With Stillinger-Weber (force field), we obtain for Cd4ZnS5 (space group R3m, no. 160) a volume of 24 Å³ per atom. With r2SCAN, we obtain for Ga2Al3Sb5 (space group Cm, no. 8) a formation energy per atom of -0.2 eV/atom. Calculations on Co4Ni3Ir (space group P2/m) with r2SCAN yield a calculated energy gap of 0.0 eV. Calculations on Ag2Cu2Zn (space group R-3m) with r²SCAN+rVV10 yield a volume of 14 Å³ per atom. With r²SCAN+SOC, we obtain for Pb3SnSe2Te2 (space group P4/mmm, no. 123) (remark: doubtful: it includes the strain energy of another functional's geometry) a formation energy per atom of -0.5 eV/atom. Calculations on trirutile WV2O6 (-0.75% uniaxial strain along [100]) with PBEsol yield a net magnetic moment μ of 0.4 μB/atom. Calculations on CaMgHg2Zn3S7 (space group Cm, no. 8) (at 1 GPa) with r2SCAN yield a volume of 23 Å³ per atom. With r2SCAN, we obtain for Ga3AlN3As (space group Pm, no. 6) (on the lattice of Ga3AlN3P) a calculated energy gap of 0.0 eV.